Simulation summary

compound; space group; system; theory; calculated minimum direct band gap [eV]
InAl2BN4; P-42m; at 5 GPa; HSE06; 3.463
Ca6Se3TeS2; #12; -; r²SCAN0; 3.813
MgZnSe2; #160; +1.5% biaxial strain in the (0001) plane; r2SCAN; 2.072
Ba2SrSO6; #225; -; r²SCANh; 5.281